Computed values

crystal  system  functional  remark  log10 of the prefactor of the reaction from the adsorbed state in s⁻¹ at 250 °C  log10(k/s⁻¹) from the adsorbed state at 250 °C
clean Cu(111)  reaction [C4H9S]* + Hf(NO3)4 → NO3* + [C4H9S]Hf(NO3)3 at a full inhibitor layer of butanethiol (bound by BuSH → C4H9S* + ½ H2; 6.1 per nm²), less one molecule per cell,, 1.48 nm² cell, gas at 10 Pa  transition-state theory on r2SCAN+rVV10  not checked against measurements; from a constrained structure, not a true saddle; the adsorbed precursor is ionized, so this holds only at about one per cell; the products lie above the transition state; with estimated vibrations  13.0  -4.5